First-principles data

Calculations on Ti4FePt5 in P4/mmm with r²SCAN yield a magnetisation of 0.033 T and a spin polarisation at Fermi level of -47 %.
Calculations on calcium peroxide in Immm with r²SCAN yield a quadrupole coupling size (O) of 18.7 MHz and a highest NQR line (O) of 5.61 MHz.